First-principles data

CdZnTe2(112) [zincblende (110)] on FeGa3(101) / r2SCAN+rVV10 with HSE06 band edges / valence band offset of the film with respect to the substrate -0.09 eV / conduction band offset of the film with respect to the substrate 0.54 eV
half-Heusler GaPtTa, interstitial hydrogen atom (H_i) / DD-RSH-CAM / charge-state transition level (−/+) referenced to the VBM 0.79 eV / charge-state transition level (−/+) under the CBM 0.46 eV
HfS3 on Bi2Te2S / r2SCAN+rVV10 with HSE06 band edges / conduction band offset of the top layer with respect to the bottom layer 0.388 eV
PdFeBa2O6 [Fm-3m] / r2SCAN+U / μ_Pd 0.25 μ_B
Sr3CuRhO6 [C2/c] / r2SCAN shifted to the HSE06 gap / index of refraction n for 589 nm light 1.51
BiK3F7 [Cm] / r2SCAN meta-GGA / net spin moment 0.00 μB/atom
TaPtTe5 [Cmcm], holes / r2SCAN+SOC (remark: The undoped crystal's own electrons and holes change the coefficient by 10 μV/K or more up to 10²¹ per cm³ at 300 K, up to 10²¹ at 600 K and up to 10²¹ at 900 K, and the second set's often at heavier doping and lower temperature too. Those values hang on the overlap, and on giving electrons and holes the same relaxation time. r2SCAN can close a real gap) / Seebeck coefficient (1e+18 cm⁻³ doping, 900 K) 7 μV/K / Seebeck coefficient (1e+19 cm⁻³ doping, 900 K) 7 μV/K / Seebeck coefficient (1e+20 cm⁻³ doping, 900 K) 7 μV/K / Seebeck coefficient (1e+21 cm⁻³ doping, 900 K) 2 μV/K
MnAg2Br6 [Pnnm] / r2SCAN meta-GGA / Curie point temperature 194 K / molecular-field ordering temperature 219 K / Curie-Weiss temperature θ_CW 219 K / magnon bandwidth 43 meV